First-principles data

crystal	case	theory	remark	reaction energy at infinite separation of the adsorbed species [eV]
*CH3OH → *CH3O + *H over Rh(100)	-	optB88-vdW//rev-vdW-DF2	not checked against measurements	-0.35
dissociation of adsorbed CHC to adsorbed CH and C on the Ir(111) surface with atomic nitrogen preadsorbed at a coverage of 5.8 nm⁻²	1.03 nm² cell	RPBE//rev-vdW-DF2	not checked against measurements; the layer rearranges into a higher form than its reference, and a lower one may exist	0.15